WC run on orthorhombic PtNiGeSi (Pmn2_1), (100) facet, slab thickness = 10.7 Å finished: work function Φ = 4.73 eV
PBE run on fluorite-type platinum dialuminide, (110) facet, slab thickness = 8.4 Å finished: work function Φ = 4.47 eV
PBEsol run on LiCrPBr (P3m1), (11-20) surface, 3.5 Å film finished: work function Φ = 4.73 eV
LDA run on rhombohedral GaBAsSb (R3m), (11-20) facet, slab thickness = 5.7 Å finished: work function Φ = 5.17 eV
r2SCAN+D4 run on cubic LiAg2Cd (Fm-3m), (110) facet, slab thickness = 9.1 Å finished: work function Φ = 4.00 eV
PBE run on Co2Pd, (110) film, about 7 Å thick ({100} on the underlying cubic axes) finished: work function Φ = 4.29 eV
r²SCAN run on TiFe, film with its surfaces parallel to the (110) planes, ≈12-Å-thick layer finished: work function Φ = 4.53 eV
PBEsol run on trigonal ordered W0.5Mo0.5N (P3m1), (11-20) facet, slab thickness = 4.4 Å finished: work function Φ = 3.71 eV
PBE run on SnGeH, 2D slab, H → F in the outermost H layer finished: work function Φ = 6.67 eV
LDA run on Mo3Sn, film with its surfaces parallel to the (0001) planes, ≈9-Å-thick layer finished: work function Φ = 4.82 eV
optB86b-vdW run on δ′-NbN (P63/mmc), (10-10) surface, 12.9 Å film finished: work function Φ = 3.86 eV [experiment: NbN (phase not stated): work function 3.92 eV]
r²SCAN run on monoclinic NiCuAl2 (Cm), (010) facet, slab thickness = 4.4 Å finished: work function Φ = 4.42 eV